Computed values

With rev-vdW-DF2, we obtain for an isolated sheet of PtPdS$_4$ a valence band maximum below the vacuum level of 6.21 eV.
Calculations on an isolated sheet of WMoS$_4$ with PBEsol yield a valence band maximum below the vacuum level of 5.83 eV.
With PBE, we obtain for an isolated sheet of SnPt$_2$Se$_6$ (biaxial strain ε$_∥$ = +1%) a valence band maximum below the vacuum level of 5.66 eV.
With HSE06@PBE, we obtain for an isolated sheet of As$_2$Te$_3$ (biaxial strain ε$_∥$ = +1.2%) a valence band maximum below the vacuum level of 5.05 eV.
Calculations on a sheet of Sn2SO (-1% biaxial strain in its plane) with RPBE (remark: doubtful) yield a valence band maximum below the vacuum level of 4.90 eV.
Calculations on an isolated sheet of W$_2$MoS$_6$ (in-plane uniaxial ε = +0.8%, ⊥ shortest lattice translation) with PBEsol yield a valence band maximum below the vacuum level of 5.82 eV.
With PBE0@PBE, we obtain for an isolated sheet of Bi$_2$Te$_2$Se (biaxial strain ε$_∥$ = -0.8%) (remark: doubtful: the k-points may have missed a band edge, or a crossing of bands) a valence band maximum below the vacuum level of 5.89 eV.
With HSE06, we obtain for an isolated sheet of FeCl$_3$ a valence band maximum below the vacuum level of 8.66 eV.
Calculations on a sheet of HfTiS2Se2 (+1.5% uniaxial strain along a shortest lattice vector) with r2SCAN yield a valence band maximum below the vacuum level of 5.90 eV.
With PBEsol, we obtain for an isolated sheet of Mo$_2$S$_3$Se (biaxial strain ε$_∥$ = +0.5%) (remark: doubtful) a valence band maximum below the vacuum level of 5.60 eV.
Calculations on an isolated sheet of In$_2$SeS (biaxial strain ε$_∥$ = +3%) with PBEsol (remark: doubtful) yield a valence band maximum below the vacuum level of 6.04 eV.
With LAK, we obtain for a sheet of AgInI2 a valence band maximum below the vacuum level of 5.69 eV.
Calculations on an isolated sheet of MoS$_2$ with HSE06 yield a valence band maximum below the vacuum level of 6.31 eV.
Calculations on an isolated sheet of W$_3$S$_5$Se (ε$_{xx}$ = +2.25%, other strain components zero, x ∥ shortest lattice vector) with PBEsol (remark: doubtful) yield a valence band maximum below the vacuum level of 5.54 eV.
Calculations on an isolated sheet of W$_2$SSe$_3$ (in-plane uniaxial ε = +2%, ⊥ shortest lattice translation) with PW91 (remark: doubtful) yield a valence band maximum below the vacuum level of 5.19 eV.
With PBEsol, we obtain for a sheet of WMoSeTe3 (remark: doubtful) a valence band maximum below the vacuum level of 4.79 eV.
With r2SCAN, we obtain for an isolated sheet of Sn$_2$CO$_2$ a valence band maximum below the vacuum level of 7.34 eV.
With revPBE, we obtain for an isolated sheet of In$_5$GaTe$_2$Se$_4$ (biaxial strain ε$_∥$ = -3%) (remark: doubtful) a valence band maximum below the vacuum level of 4.85 eV.
Calculations on an isolated sheet of SbBiSe$_2$Te with WC (remark: doubtful) yield a valence band maximum below the vacuum level of 5.14 eV.
Calculations on a sheet of Hf2S2SeTe (+2.4% biaxial strain in its plane) with r2SCAN (remark: doubtful) yield a valence band maximum below the vacuum level of 5.21 eV.
With PBE+rVV10L, we obtain for an isolated sheet of In6TeSSe4 (+3.2% in-plane uniaxial strain perpendicular to the shortest lattice vector, other dimensions fixed) (remark: doubtful) a valence band maximum below the vacuum level of 5.75 eV.
With PBE, we obtain for an isolated sheet of GeSb$_2$S$_4$ (remark: doubtful) a valence band maximum below the vacuum level of 6.04 eV.
Calculations on an isolated sheet of SnBiSbTe$_4$ with HSE06@PBE yield a valence band maximum below the vacuum level of 5.14 eV.
With HSE06@PBE, we obtain for an isolated sheet of W$_3$S$_4$Se$_2$ (remark: doubtful) a valence band maximum below the vacuum level of 5.39 eV.
Calculations on an isolated sheet of SnSe$_2$ (using the SnS$_2$ cell parameters) with PBE yield a valence band maximum below the vacuum level of 5.79 eV.
With r2SCAN, we obtain for an isolated sheet of MoTe$_2$ (+1.6% in-plane uniaxial strain perpendicular to the shortest lattice vector, other dimensions fixed) a valence band maximum below the vacuum level of 5.11 eV.
Calculations on an isolated sheet of Sb$_2$STe$_2$ (biaxial strain ε$_∥$ = +2.25%) with PBE+D2 (remark: doubtful) yield a valence band maximum below the vacuum level of 5.89 eV.
With PBEsol, we obtain for an isolated sheet of CdBrI (biaxial strain ε$_∥$ = +0.8%) (remark: doubtful) a valence band maximum below the vacuum level of 6.52 eV.
With r2SCAN+rVV10, we obtain for an isolated sheet of Sn$_2$GeMgO$_4$ (-0.8% uniaxial strain along the shortest lattice vector) (remark: doubtful) a valence band maximum below the vacuum level of 4.83 eV.
With PBEsol, we obtain for an isolated sheet of W$_2$Se$_3$Te (remark: doubtful) a valence band maximum below the vacuum level of 4.84 eV.
With PBE, we obtain for an isolated sheet of SnSSe (remark: doubtful) a valence band maximum below the vacuum level of 5.55 eV.
Calculations on an isolated sheet of HfPtSe$_2$Te$_2$ with LDA (remark: doubtful) yield a valence band maximum below the vacuum level of 4.92 eV.